First-principles data

Compound; Space group; Functional; Result
tetragonal MgRuTeO6; P4_2nm, No. 102; r2SCAN; "average QTAIM charge of Mg 1.77 e; average QTAIM charge of Ru 1.96 e; average QTAIM charge of Te 3.36 e; average QTAIM charge of O -1.18 e"
cubic ordered Zn4As2.5P0.5; F-43m, No. 216; r2SCAN; "interband contribution to ε_2 at 3 eV 13; interband contribution to ε_2 at 5 eV 10"
hexagonal DyHg3; P6_3/mmc, No. 194; r2SCAN; D(E_F) with spin-orbit interaction 0.49 per eV per atom
hexagonal La3Pd2CuAl3; P-62m, No. 189; r2SCAN; "rigidity modulus 34.5 GPa; E 90.2 GPa; Poisson's ratio ν 0.31; density 6.54 g/cc; bulk modulus B 76.4 GPa; universal anisotropic index 0.60"
monoclinic Ga2Te2BrCl; Cm, No. 8; r2SCAN+rVV10; electron effective mass m* 0.33 m_0
monoclinic Na4SrGe2Se6; C2, No. 5; r2SCAN+rVV10; formation energy -1.2 eV/atom
monoclinic Eu2PuMoO6; C2/m, No. 12; r2SCAN+U; "net magnetization 1.64 T; spin polarization at E_F 100 %"
Tl2US3; P21/m; r2SCAN+rVV10; theoretical bandgap energy 0.6 eV